Computed values

## PtHg2Zn3 (P4/mmm)
HISS results
remark: without LO-TO splitting
ω_max(Γ): 173 1/cm